With r²SCAN, we obtain for tetragonal rubidium osmium rhenium oxide RbOsReO8 (No. 82) a formation energy of -1.55 eV/atom.